First-principles data

In2Ga3Ge [Pm]
functional: HSE06
V/N: 21 Å³/atom

Hf₂PtSe₃STe₂ [Cm, #8], under biaxial strain of +2% in the (001) plane
functional: r²SCAN+D3(BJ)
a: 19.39 Å
cell length b: 3.871 Å
lattice parameter c: 6.219 Å
density ρ: 7.661 g/cm³
avg. NN distance r_NN: 2.591 Å
shortest Te nearest-neighbour distance: 2.690 Å

FePt₂Sb [I4/mmm, #139], constrained to the FeRh₂Sb lattice
functional: HSE06
net magnetic moment μ: 0.9 μB/atom

InGa5P3As3 [P3m1]
functional: r2SCAN
calculated E_g^dir: 0.669 eV

VZn₂Ga [P4/mmm, #123]
functional: PBEsol
bulk resistivity at room temperature: 8 μΩ·cm

Ni2TiAl [Fm-3m]
functional: r2SCAN
E_form: -0.6 eV/atom

Fe₂Zn₃ [P-3m1, #164]
functional: MS-PBEl
remark: doubtful: it includes the strain energy of another functional's geometry
E_form: 0.2 eV/atom

Al₃AsSb₂ [Pmm2, #25]
functional: mBJ
electron effective mass m*: 0.23 m₀